Simulation summary

| Crystal | Symmetry | Method | DOS at the Fermi level [per eV per atom] |
|---|---|---|---|
| BaSrPtAg | Amm2 | r2SCAN | 0.44 |
| CoHf6N4 | Cmcm | r2SCAN | 0.32 |